## ZnS (R3m, no. 160), (11-20) surface plane, 9.6 Å thick film
DFT-PBE results
surface energy: 0.39 J m-2

## LuNiZnIn (F-43m, no. 216), gallium-for-zinc substitution, sublattice concentration 1/8
AM05 results
average DOS within approximately ±0.4 eV of the Fermi level: 0.405 states/eV per atom

## InGaAl2N4 (P-42m), neutral N interstitial, 64-atom cell, from the pure elements
DFT-PBEsol results
formation energy E_f: 3.69 eV

## pyrite-type PtSb2 (Pa-3), In substituting for Sb, 1 in 16
DFT-PBEsol results
average DOS within approximately ±0.4 eV of the Fermi level: 0.300 states/eV per atom